Calculated properties

formula	system	functional	forming H–Cl bond length [Å]	Mayer bond index for the forming H-Cl bond
TS of the protolysis IrCl3(g) + HN(CH3)2(g) → Ir(N(CH3)2)Cl2(g) + HCl(g)	on the singlet surface	ωB97X-D3(BJ)	1.31	0.89